Calculated properties

α-cristobalite SiO$_{2}$(101) surface with 4.9 single silanol groups per nm², band of the Si-O stretch of OH bonded to Ga and Si (one mode per cell) at the reacting site after the step O-SiMe3* + GaMe3 → O-GaMe2* + SiMe4 (earlier: SiMe3(NMe2) binds at O-H and loses NMe2 as HNMe2), A$_{cell}$ = 1.6 nm² / rev-vdW-DF2 (remark: the product may have lower forms) / average length of the stretching bonds 1.674 Å
β-Si$_{3}$N$_{4}$(0001) covered with NH$_{2}$ (6.0 nm⁻²) and NH (6.0 nm⁻²), band of the Si-N stretch of NH2 bonded to Si (mixed with the motion of the slab's own bonds; the higher in wavenumber of 2 such; 3 modes per cell) at the reacting site after the step Ru(dmbd)(CO)3 → Ru(dmbd)(CO)2* + CO (dmbd = 2,3-dimethylbutadiene), A$_{cell}$ = 1.5 nm² / GGA-PBEsol (remark: the product may have lower forms) / average length of the stretching bonds 1.716 Å
Si(110) slab with H atoms on the remaining surface sites, band of the Si-H stretch of SiH bonded to three Si (2 modes per cell) at the reacting site after the step SiH2Cl2(g) → SiH2Cl* + Cl* (at two bonded surface atoms (bare Si and bare Ge)), A$_{cell}$ = 1.3 nm² / r²SCAN+rVV10 (remark: the product may have lower forms) / average length of the stretching bonds 1.489 Å / bond-parallel Cartesian force constant k$_{∥}$ between the two bonded atoms 16.3 eV/Å²
hydroxylated monoclinic HfO$_{2}$($\bar{1}$11) slab carrying 2.3 bridging and 2.3 terminal OH groups per square nanometer, band of the Hf-O stretch of OH bonded to two Hf (mixed with the bend of OH bonded to two Hf; the higher in wavenumber of 2 such; one mode per cell) at the reacting site after the step O-H* + HfCl4 → O-HfCl3* + HCl, A$_{cell}$ = 1.3 nm² / rev-vdW-DF2 (remark: the product may have lower forms) / average length of the stretching bonds 2.059 Å
clean Mo(110), band of the C-O stretch of O bonded to C and two Mo (the lower in wavenumber of 2 such; one mode per cell) at the reacting site after the step W(CO)6 → W(CO)5* + CO*, A$_{cell}$ = 1.1 nm² / r²SCAN+rVV10 (remark: the product may have lower forms) / average length of the stretching bonds 1.351 Å / bond-parallel Cartesian force constant k$_{∥}$ between the two bonded atoms 25.1 eV/Å²
amorphous InGaZnO4 with 6.9 OH per nm², band of the O-H stretch of hydrogen-bonded OH bonded to Ga and In (one mode per cell) at the reacting site after the step O-SiH2(NEt2)* + H2O → O-SiH2(OH)* + HNEt2 (earlier: SiH2(NEt2)2 binds at O-H and loses NEt2 as HNEt2), 1.2 nm² cell / r²SCAN+rVV10 (remark: one small patch, and a learned potential made the glass; the product may have lower forms) / average length of the stretching bonds 0.990 Å / bond-parallel Cartesian force constant k$_{∥}$ between the two bonded atoms 36.9 eV/Å² / HB length (H...O) 1.73 Å